{"formula": "Mg4NaSb3", "sg": "#123", "case": "pressure: 2 GPa", "xc": "HISS+SOC", "lowest ω_opt(Γ) (< 0 if imaginary) [cm-1]": -33.90}
{"formula": "MgSe2Sn4Te3", "sg": "#160", "xc": "MACE-MPA-0 (machine-learned potential)", "remark": "without LO-TO splitting", "highest optical phonon frequency at Γ [cm-1]": 189}
{"formula": "CaGa2N4Si", "sg": "#121", "xc": "LDA (VWN)", "computed energy band gap [eV]": 1.82}
{"formula": "Hf2Si2TaW", "sg": "#115", "xc": "PET-OMat-S (machine-learned potential)", "volume per atom [Å^3/atom]": 17.5}
{"formula": "InMnPd2", "sg": "#225", "case": "biaxially strained by +0.75% in the (001) plane", "xc": "MACE-MPA-0 (machine-learned potential)", "E_strained − E_unstrained [meV atom⁻¹]": -0.060, "mean in-plane normal stress in the tension-positive convention [GPa]": -0.043}
{"formula": "In2NiPd", "sg": "#225", "xc": "HSE06", "computed energy band gap [eV]": 0.00}
{"formula": "CoPdB2", "sg": "Amm2", "xc": "HSE06", "density of states within about 0.2 eV of the Fermi energy [states/eV per atom]": 0.336, "mean carrier speed at the Fermi energy [10⁵ m/s]": 5.160, "Hill shear modulus [GPa]": 95.30, "Young's modulus (Voigt–Reuss–Hill average) [GPa]": 254.4, "Poisson's ratio (Voigt–Reuss–Hill average)": 0.335, "longitudinal sound velocity vl (polycrystalline) [km/s]": 6.635}
{"formula": "AlPS2TeSe", "sg": "P1", "case": "1 + 1 superlattice", "xc": "PBEsol", "static εr": 10.7}